DFT results

According to HSEsol, a 2D sheet of W3Te2S4 (remark: doubtful: it includes the strain energy of another functional's geometry) has a ΔE_mix vs. isostructural 2D WTe2 and 2D WS2 of 10.72 meV per atom.
According to DFT (PBEsol), a 2D sheet of W2Te3S has a ΔE_mix vs. isostructural 2D WTe2 and 2D WS2 of 3.22 meV per atom.
According to DFT (PBE), a sheet of W4TeS7 has a ΔE_mix vs. isostructural 2D WTe2 and 2D WS2 of -1.55 meV per atom.